Simulation summary

DFT-r2SCAN gives La6PdAg (space group I4/mmm) a bare plasma frequency ω<sub>pl</sub> of 2.92 eV, a v<sub>F</sub>,rms of 2.86 ×10⁵ m/s, a bulk resistivity × electron mean free path of 18.3 ×10⁻¹⁶ Ω m², a smallest intraband plasma frequency of 2.86 eV, a largest principal plasma frequency of 2.95 eV and a ρλ product along the best axis of 16.9 ×10⁻¹⁶ Ω m².

DFT-r2SCAN gives Ca2Pt3In (space group R-3m) a bare plasma frequency ω<sub>pl</sub> of 4.06 eV, a v<sub>F</sub>,rms of 5.59 ×10⁵ m/s, a bulk resistivity × electron mean free path of 17.5 ×10⁻¹⁶ Ω m², a smallest intraband plasma frequency of 3.84 eV, a largest principal plasma frequency of 4.47 eV and a ρλ product along the best axis of 14.9 ×10⁻¹⁶ Ω m².

DFT-r2SCAN predicts that GaAl2B28 (space group P1) has a bare plasma frequency ω<sub>pl</sub> of 0.45 eV, a v<sub>F</sub>,rms of 1.59 ×10⁵ m/s, a bulk resistivity × electron mean free path of 430 ×10⁻¹⁶ Ω m², a smallest intraband plasma frequency of 0.24 eV, a largest principal plasma frequency of 0.59 eV and a ρλ product along the best axis of 270 ×10⁻¹⁶ Ω m².

DFT-r2SCAN predicts that orthorhombic Sr<sub>4</sub>PtZn<sub>3</sub> (space group Pmm2) has a bare plasma frequency ω<sub>pl</sub> of 3.42 eV, a v<sub>F</sub>,rms of 4.40 ×10⁵ m/s, a bulk resistivity × electron mean free path of 21.0 ×10⁻¹⁶ Ω m², a smallest intraband plasma frequency of 2.29 eV, a largest principal plasma frequency of 4.32 eV and a ρλ product along the best axis of 14.6 ×10⁻¹⁶ Ω m².

DFT-r2SCAN predicts that orthorhombic La<sub>2</sub>Au<sub>2</sub>Ge<sub>3</sub> (space group Cmcm) has a bare plasma frequency ω<sub>pl</sub> of 2.67 eV, a v<sub>F</sub>,rms of 4.97 ×10⁵ m/s, a bulk resistivity × electron mean free path of 36.3 ×10⁻¹⁶ Ω m², a smallest intraband plasma frequency of 2.10 eV, a largest principal plasma frequency of 3.25 eV and a ρλ product along the best axis of 25.1 ×10⁻¹⁶ Ω m².

DFT-r2SCAN gives tetragonal Sc<sub>3</sub>MnRh<sub>4</sub> (space group P4/mmm) a bare plasma frequency ω<sub>pl</sub> of 4.24 eV, a v<sub>F</sub>,rms of 6.89 ×10⁵ m/s, a bulk resistivity × electron mean free path of 20.1 ×10⁻¹⁶ Ω m², a smallest intraband plasma frequency of 4.19 eV, a largest principal plasma frequency of 4.26 eV and a ρλ product along the best axis of 19.6 ×10⁻¹⁶ Ω m².

DFT-r2SCAN gives monoclinic Hf<sub>4</sub>S (space group P2/c) a bare plasma frequency ω<sub>pl</sub> of 2.58 eV, a v<sub>F</sub>,rms of 3.20 ×10⁵ m/s, a bulk resistivity × electron mean free path of 25.0 ×10⁻¹⁶ Ω m², a smallest intraband plasma frequency of 2.36 eV, a largest principal plasma frequency of 2.90 eV and a ρλ product along the best axis of 19.5 ×10⁻¹⁶ Ω m².

DFT-r2SCAN gives monoclinic Sc<sub>3</sub>HfIn (space group P2<sub>1</sub>/m) a bare plasma frequency ω<sub>pl</sub> of 1.39 eV, a v<sub>F</sub>,rms of 1.44 ×10⁵ m/s, a bulk resistivity × electron mean free path of 39.1 ×10⁻¹⁶ Ω m², a smallest intraband plasma frequency of 1.00 eV, a largest principal plasma frequency of 1.86 eV and a ρλ product along the best axis of 22.3 ×10⁻¹⁶ Ω m².

DFT-r2SCAN predicts that tetragonal Ni<sub>2</sub>RhPt (space group I4/mmm) has a bare plasma frequency ω<sub>pl</sub> of 6.60 eV, a v<sub>F</sub>,rms of 4.21 ×10⁵ m/s, a bulk resistivity × electron mean free path of 5.70 ×10⁻¹⁶ Ω m², a smallest intraband plasma frequency of 6.27 eV, a largest principal plasma frequency of 6.76 eV and a ρλ product along the best axis of 5.50 ×10⁻¹⁶ Ω m².

DFT-r2SCAN gives hexagonal CaY<sub>2</sub>Si<sub>6</sub> (space group P6/mmm) a bare plasma frequency ω<sub>pl</sub> of 5.95 eV, a v<sub>F</sub>,rms of 7.24 ×10⁵ m/s, a bulk resistivity × electron mean free path of 10.5 ×10⁻¹⁶ Ω m², a smallest intraband plasma frequency of 4.23 eV, a largest principal plasma frequency of 6.65 eV and a ρλ product along the best axis of 8.59 ×10⁻¹⁶ Ω m².

DFT-r2SCAN predicts that orthorhombic Sr<sub>2</sub>RhPtSn<sub>4</sub> (space group Amm2) has a bare plasma frequency ω<sub>pl</sub> of 4.28 eV, a v<sub>F</sub>,rms of 6.91 ×10⁵ m/s, a bulk resistivity × electron mean free path of 19.2 ×10⁻¹⁶ Ω m², a smallest intraband plasma frequency of 3.79 eV, a largest principal plasma frequency of 4.58 eV and a ρλ product along the best axis of 16.8 ×10⁻¹⁶ Ω m².

DFT-r2SCAN predicts that ScHf4N5 (space group I4/m) has a bare plasma frequency ω<sub>pl</sub> of 7.75 eV, a v<sub>F</sub>,rms of 9.95 ×10⁵ m/s, a bulk resistivity × electron mean free path of 8.49 ×10⁻¹⁶ Ω m², a smallest intraband plasma frequency of 7.48 eV, a largest principal plasma frequency of 8.27 eV and a ρλ product along the best axis of 7.58 ×10⁻¹⁶ Ω m².

DFT-r2SCAN predicts that tetragonal Ca<sub>2</sub>Ag<sub>3</sub>ZnSn<sub>4</sub> (space group P-4m2) has a bare plasma frequency ω<sub>pl</sub> of 4.41 eV, a v<sub>F</sub>,rms of 7.73 ×10⁵ m/s, a bulk resistivity × electron mean free path of 20.8 ×10⁻¹⁶ Ω m², a smallest intraband plasma frequency of 2.24 eV, a largest principal plasma frequency of 5.17 eV and a ρλ product along the best axis of 15.5 ×10⁻¹⁶ Ω m².

DFT-r2SCAN gives cubic Ti<sub>4</sub>Ru<sub>7</sub>Sb<sub>6</sub> (space group Im-3m) a bare plasma frequency ω<sub>pl</sub> of 1.63 eV, a v<sub>F</sub>,rms of 1.65 ×10⁵ m/s and a bulk resistivity × electron mean free path of 35.9 ×10⁻¹⁶ Ω m².

DFT-r2SCAN predicts that SmMn6Sn6 (space group P6/mmm) has a bare plasma frequency ω<sub>pl</sub> of 3.42 eV, a v<sub>F</sub>,rms of 4.10 ×10⁵ m/s, a bulk resistivity × electron mean free path of 19.8 ×10⁻¹⁶ Ω m², a smallest intraband plasma frequency of 2.94 eV, a largest principal plasma frequency of 3.64 eV and a ρλ product along the best axis of 17.3 ×10⁻¹⁶ Ω m².

r2SCAN+rVV10 gives tetragonal uranium diantimonide (space group P4/nmm) a bare plasma frequency ω<sub>pl</sub> of 2.13 eV, a v<sub>F</sub>,rms of 3.00 ×10⁵ m/s, a bulk resistivity × electron mean free path of 38.6 ×10⁻¹⁶ Ω m², a smallest intraband plasma frequency of 1.14 eV, a largest principal plasma frequency of 2.48 eV and a ρλ product along the best axis of 29.6 ×10⁻¹⁶ Ω m².

r2SCAN+rVV10 gives monoclinic Mn<sub>4</sub>CrTe<sub>8</sub> (space group C2/m) a bare plasma frequency ω<sub>pl</sub> of 2.75 eV, a v<sub>F</sub>,rms of 4.64 ×10⁵ m/s, a bulk resistivity × electron mean free path of 31.9 ×10⁻¹⁶ Ω m², a smallest intraband plasma frequency of 2.53 eV, a largest principal plasma frequency of 2.96 eV and a ρλ product along the best axis of 28.2 ×10⁻¹⁶ Ω m².

r2SCAN+rVV10 predicts that La4SiTeSe2 (space group P2/m) has a bare plasma frequency ω<sub>pl</sub> of 3.44 eV, a v<sub>F</sub>,rms of 5.75 ×10⁵ m/s, a bulk resistivity × electron mean free path of 24.9 ×10⁻¹⁶ Ω m², a smallest intraband plasma frequency of 3.10 eV, a largest principal plasma frequency of 3.73 eV and a ρλ product along the best axis of 21.9 ×10⁻¹⁶ Ω m².

DFT-r2SCAN gives tetragonal Sr<sub>2</sub>Ag<sub>4</sub>In<sub>3</sub>Al (space group P-4m2) a bare plasma frequency ω<sub>pl</sub> of 5.55 eV, a v<sub>F</sub>,rms of 7.60 ×10⁵ m/s, a bulk resistivity × electron mean free path of 12.6 ×10⁻¹⁶ Ω m², a smallest intraband plasma frequency of 4.53 eV, a largest principal plasma frequency of 6.00 eV and a ρλ product along the best axis of 10.6 ×10⁻¹⁶ Ω m².

DFT-r2SCAN predicts that ScTaGe (space group I4/mmm) has a bare plasma frequency ω<sub>pl</sub> of 3.05 eV, a v<sub>F</sub>,rms of 3.11 ×10⁵ m/s, a bulk resistivity × electron mean free path of 18.5 ×10⁻¹⁶ Ω m², a smallest intraband plasma frequency of 2.08 eV, a largest principal plasma frequency of 3.43 eV and a ρλ product along the best axis of 14.9 ×10⁻¹⁶ Ω m².

DFT-r2SCAN predicts that rhombohedral YRh<sub>4</sub>GaSn<sub>2</sub> (space group R-3m) has a bare plasma frequency ω<sub>pl</sub> of 4.14 eV, a v<sub>F</sub>,rms of 4.76 ×10⁵ m/s, a bulk resistivity × electron mean free path of 16.2 ×10⁻¹⁶ Ω m², a smallest intraband plasma frequency of 2.69 eV, a largest principal plasma frequency of 4.71 eV and a ρλ product along the best axis of 12.7 ×10⁻¹⁶ Ω m².

DFT-r2SCAN gives La6MgZn (space group I4/mmm) a bare plasma frequency ω<sub>pl</sub> of 2.88 eV, a v<sub>F</sub>,rms of 3.88 ×10⁵ m/s, a bulk resistivity × electron mean free path of 24.6 ×10⁻¹⁶ Ω m², a smallest intraband plasma frequency of 1.53 eV, a largest principal plasma frequency of 3.36 eV and a ρλ product along the best axis of 18.2 ×10⁻¹⁶ Ω m².

DFT-r2SCAN predicts that WFeP (space group Pnma) has a bare plasma frequency ω<sub>pl</sub> of 1.33 eV, a v<sub>F</sub>,rms of 1.41 ×10⁵ m/s, a bulk resistivity × electron mean free path of 45.1 ×10⁻¹⁶ Ω m², a smallest intraband plasma frequency of 1.16 eV, a largest principal plasma frequency of 1.53 eV and a ρλ product along the best axis of 41.4 ×10⁻¹⁶ Ω m².

DFT-r2SCAN gives tetragonal MnCo<sub>2</sub>NiN (space group P4/mmm) a bare plasma frequency ω<sub>pl</sub> of 3.41 eV, a v<sub>F</sub>,rms of 2.90 ×10⁵ m/s, a bulk resistivity × electron mean free path of 14.4 ×10⁻¹⁶ Ω m², a smallest intraband plasma frequency of 3.08 eV, a largest principal plasma frequency of 3.98 eV and a ρλ product along the best axis of 11.1 ×10⁻¹⁶ Ω m².